gaseous SnH3I, name: trihydridoiodotin by ωB97X-D3(BJ) => zero point energy (ZPE) 0.581 eV, lowest harmonic vibrational wavenumber 228 cm⁻¹, maximum harmonic vibrational wavenumber 2012 cm⁻¹
gaseous Ni(CO)3(PMe3), name: tricarbonyl(trimethylphosphine)nickel by ωB97X-D3(BJ) => zero point energy (ZPE) 3.794 eV
gaseous SnCl(NMe2)⁻, doublet, anion of: chloro(dimethylamido)tin by ωB97X-D3(BJ) => zero point energy (ZPE) 2.221 eV
gaseous GeH2I2⁺, doublet, rearranged, cation of: diiodogermane by ωB97X-D3(BJ) => zero point energy (ZPE) 0.476 eV, lowest harmonic vibrational wavenumber 112 cm⁻¹, maximum harmonic vibrational wavenumber 2296 cm⁻¹
gaseous PCl2(NHMe)⁻, doublet, in loosely held pieces, anion of: dichloro(methylamino)phosphine by ωB97X-D3(BJ) => zero point energy (ZPE) 1.539 eV
gaseous Zr(iPr)Cl3⁺, doublet, cation of: trichloro(isopropyl)zirconium by ωB97X-D3(BJ) => zero point energy (ZPE) 2.585 eV
gaseous HCO⁻, singlet, anion of: formyl radical by ωB97X-D3(BJ) => zero point energy (ZPE) 0.285 eV
gaseous BBr⁻, doublet, anion of: boron monobromide by ωB97X-D3(BJ) => zero point energy (ZPE) 0.025 eV, vibrational constant ωe 396 cm⁻¹
gaseous TiBr2, name: titanium dibromide by ωB97X-D3(BJ) => zero point energy (ZPE) 0.041 eV
gaseous CF2I2⁺, doublet, rearranged, cation of: difluorodiiodomethane by ωB97X-D3(BJ) => zero point energy (ZPE) 0.310 eV, lowest harmonic vibrational wavenumber 142 cm⁻¹, maximum harmonic vibrational wavenumber 1290 cm⁻¹
gaseous HfCpMe3⁻, doublet, anion of: (cyclopentadienyl)trimethylhafnium by ωB97X-D3(BJ) (remark: the ion is at best metastable) => zero point energy (ZPE) 5.022 eV
gaseous AsH(tBu)⁺, singlet, rearranged, cation of: (tert-butyl)hydridoarsenic by ωB97X-D3(BJ) => zero point energy (ZPE) 3.514 eV
gaseous Ir(NMe2)3⁻, doublet, anion of: tris(dimethylamido)iridium by ωB97X-D3(BJ) => zero point energy (ZPE) 6.615 eV
gaseous Ru(PH3)⁺, quartet, cation of: (phosphine)ruthenium by ωB97X-D3(BJ) => zero point energy (ZPE) 0.752 eV, lowest harmonic vibrational wavenumber 312 cm⁻¹, maximum harmonic vibrational wavenumber 2538 cm⁻¹
gaseous Fe(acac)⁻, quintet, anion of: (acetylacetonato)iron by ωB97X-D3(BJ) => zero point energy (ZPE) 3.040 eV
gaseous TiCpCl2, name: dichloro(cyclopentadienyl)titanium by ωB97X-D3(BJ) => zero point energy (ZPE) 2.399 eV
gaseous B(NMe3)⁺, singlet, cation of: (trimethylamine)boron by ωB97X-D3(BJ) => zero point energy (ZPE) 3.384 eV
gaseous MoO2(acac)2, name: bis(acetylacetonato)dioxomolybdenum by ωB97X-D3(BJ) => zero point energy (ZPE) 6.385 eV
gaseous TaCl5(PH3), name: pentachloro(phosphine)tantalum by ωB97X-D3(BJ) => zero point energy (ZPE) 0.946 eV
gaseous Si(O)Me2, name: dimethyloxosilicon by ωB97X-D3(BJ) => zero point energy (ZPE) 2.096 eV
gaseous GaMe(NH3)⁺, doublet, cation of: ammine(methyl)gallium by ωB97X-D3(BJ) => zero point energy (ZPE) 2.012 eV
gaseous Ga(NEtMe)2, name: bis(ethylmethylamido)gallium by ωB97X-D3(BJ) => zero point energy (ZPE) 6.027 eV
gaseous MoF4Cl2⁻, doublet, anion of: dichlorotetrafluoromolybdenum by ωB97X-D3(BJ) => zero point energy (ZPE) 0.300 eV, lowest harmonic vibrational wavenumber 91 cm⁻¹, maximum harmonic vibrational wavenumber 684 cm⁻¹
gaseous SiF2(OH)⁺, singlet, cation of: difluoro(hydroxo)silicon by ωB97X-D3(BJ) => zero point energy (ZPE) 0.566 eV, lowest harmonic vibrational wavenumber 300 cm⁻¹, maximum harmonic vibrational wavenumber 3812 cm⁻¹